Formula & Space group & Theory & Heat of formation [eV atom⁻¹] \\
\hline
LiCdBi & F-43m & PBEsol & -0.26 \\